Simulation summary

r2SCAN run on La3Ni4Ge2 (space group C2/m) finished: mean Bader basin volume V_Bader of La = 22.2 Å³, mean Bader basin volume V_Bader of Ni = 18.3 Å³, mean Bader basin volume V_Bader of Ge = 22.6 Å³
r2SCAN+rVV10 run on HgOsO4 (space group C2/c) finished: mean Bader basin volume V_Bader of Hg = 29.3 Å³, mean Bader basin volume V_Bader of Os = 11.8 Å³, mean Bader basin volume V_Bader of O = 16.8 Å³